Simulation summary

Formula & Symmetry & Case & Functional & Remark & Formation energy [eV] \\
\hline
Sr2Ag2PBi & P3m1 & neutral V_Sr (site 2 of 2), 24-atom supercell, referenced to the pure elements & r²SCAN+SOC & doubtful: it includes the strain energy of another functional's geometry & 2.65 \\
TaPt3S4Se4 & P3m1 & neutral V_Se (site 4 of 4), 36-atom supercell, referenced to the pure elements & r²SCAN+D3(BJ) & - & 1.91 \\
BaCu2Al3 & Cmcm & neutral Ba vacancy, 24-atom cell, from the pure elements & r2SCAN & - & 2.17 \\
Ca-Pd-Ag compound Ca3Pd7Ag2 & C2/m & neutral Ag_i, 36-atom supercell, referenced to the pure elements & r²SCAN+SOC & doubtful: it includes the strain energy of another functional's geometry & 1.01 \\